DFT results

1. Heusler MgNi2In (Fm-3m, no. 225): PET-OMat-S (machine-learned potential) mean atomic volume 14.7 Å³/atom
2. Ag2CuSn (P4/mmm, no. 123): r2SCAN mean atomic volume 17.3 Å³/atom
3. V4MgC2Sb (P-6m2, no. 187): SevenNet-0 (machine-learned potential) mean atomic volume 13.5 Å³/atom
4. LaSeF (P63/mmc, no. 194): PET-MAD-S 1.6 (machine-learned potential) mean atomic volume 21.2 Å³/atom
5. In3Al2N2Sb3 (R3m, no. 160): MACE-MPA-0 (machine-learned potential) mean atomic volume 24.8 Å³/atom
6. YGaP2 (P-4m2, no. 115): PBEsol mean atomic volume 25.0 Å³/atom
7. BaCaS2 (R-3m, no. 166), biaxially strained by +1.6% in the (0001) plane: PBEsol mean atomic volume 27.3 Å³/atom
8. Ti2TaVC2 (Cm, no. 8): HSE06 mean atomic volume 12.6 Å³/atom
9. antiperovskite Mg3NAs (Pm-3m, no. 221): LAK mean atomic volume 14.8 Å³/atom
10. Al2SSe2 (Cc, no. 9), biaxially strained by -2% in the (010) plane: r2SCAN mean atomic volume 23.7 Å³/atom
11. YAu3P (P4mm, no. 99): PBEsol mean atomic volume 18.9 Å³/atom
12. MnCo4Ga3 (R-3m, no. 166), biaxially strained by -1.2% in the (0001) plane: PBEsol mean atomic volume 11.2 Å³/atom